Calculated properties

Task: estimate the HSE06 result for CsK2MnO4 (space group I-42m).
Answer: net magnetization 0.2 μB/atom

Q: What does PBEsol give for cubic LaCu5 (space group F-43m)?
A: The cell volume per atom is 15 A^3/atom.